First-principles data

tetragonal Mg4Rb2Cs2Sb3As (I4mm) was studied in HISS, where its elastic constant C13 equals 11.44 GPa, its elastic constant C33 equals 23.79 GPa, its elastic constant C44 equals 8.96 GPa, its Poisson's ratio (Hill average) equals 0.226, its longitudinal speed of sound in a polycrystal equals 3.102 km/s and its transverse speed of sound in a polycrystal equals 1.846 km/s.

herzenbergite (SnS) (+0.8% isotropic strain within the (001) plane) was studied in LAK, where its hole mass (harmonic mean over directions) equals 0.556 m_e. Experimentally, unstrained SnS (orthorhombic, Pnma) has a hole mass of 0.95 m_e (density-of-states).